Computed values

We ran ωB97M-V//ωB97X-D3(BJ) on the gas-phase dissociation HfCpMe2⁻ → HfCpMe + CH3⁻ (remark: not checked against measurements; spin-contaminated) and found that its E_diss at 0 K is 3.29 eV.
When Al on the Hf site of an amorphous HfO₂ film stacked between Pt(111) electrodes (3.1 Å from the electrode's outer plane at interface 1, in the amorphous HfO2, at a site bonded to 6 O, 9.9×10¹³ per cm²) is calculated with HSE06 (remark: one site in one model; run without spin; a hybrid's energy for a metal is a doubtful reference; not checked against measurements), the formation energy at the Fermi level of the electrode, with fcc Al and hcp Hf as reservoirs is 2.39 eV.
When a surface Ru atom (bonded to H and 9 Ru, and to C of the adsorbate; level with the adsorbate-free surface's top heavy atom; one of 4 alike) beside intact adsorbed Pt(MeCp)Me3 on bare Ru(0001) surface (coverage 0.99 per nm²) is calculated with r²SCAN on r²SCAN+rVV10 geometries (remark: partly dissociated, with a bond stretched by over 18%; at best metastable, as a reacted form is lower), the ground-state Bader charge of Ru is 0.04 e and the Bader charge on core-ionised Ru, counting the hole's positive charge is -0.24 e.
We ran r²SCAN on a pair made of N incorporated on the O sublattice and F incorporated on the O sublattice in rutile SnO₂ (P4₂/mnm) (charge 0, atom: Sn with 1 N at 2.00 Å, 4 O at 2.03 to 2.08 Å and 1 F at 2.27 Å, 2.0 Å from the defect) and found that its ground-state Bader charge of Sn is 2.48 e and its shift in the QTAIM atomic charge of Sn from its value in the defect-free crystal is -0.10 e.
When an O atom (neighbours Ga at 1.82 Å (which has 4 O), Zn at 1.99 Å (5 O), In at 2.09 Å (5 O); 2.48 Å from the defect) at an O vacancy holding one H (charge +1; as H on metal; the missing O was bonded to 1 In and 2 Ga; nearest metals Ga at 1.7 Å, In at 2.2 Å, Ga at 2.5 Å, Zn at 3.0 Å and Ga at 3.5 Å) in low-density non-crystalline InGaZnO₄ (mass density 5.53 g/cm³) is calculated with HSE06 on r²SCAN geometries (remark: such values missed their lab check; a learned potential made the glass), the ¹⁷O quadrupolar coupling constant C_Q is 5.71 MHz and the quadrupole asymmetry parameter η is 0.50.
When Au incorporated on the Hf sublattice in monoclinic HfO₂ (P2₁/c) (net spin 0 μB at charge +1 and 1 μB at charge 0, in a metastable form at charge 0) is calculated with HISS (remark: one charge is never the lowest (negative U); the host also self-traps holes; such values missed their lab check), the E_em for hole capture at q = 0 (vertical, if radiative) is 0.71 eV and the vertical valence-band-to-defect transition energy, initial charge +1 is 3.59 eV.
We ran GGA-PBEsol on F_O in the TiN(001)–m-HfO₂(010)–TiN(001) capacitor stack with 7.5 surplus O per nm² (1.6 Å from the electrode's outer plane at interface 1, at a site bonded to 1 Hf + 1 Ti, 9.4×10¹³ per cm²) (remark: one site in one model; not checked against measurements) and found that its formation energy with E_F at the electrode Fermi level, relative to F₂ and O₂ molecules is -1.12 eV.
When the decomposition SiICH₂CHCH₂* → SiCH₂CHCH₂* + I* over MnP-structured RhSi (011), Si termination, axes b < a < c is calculated with RPBE//rev-vdW-DF2, the E_a from the adsorbed reactant is 0.22 eV.